Computed values

1. chalcopyrite ZnSiAs2 in I-42d, (110) facet, t_film = 7.9 Å: HSE03 ionization potential (IP) 5.39 eV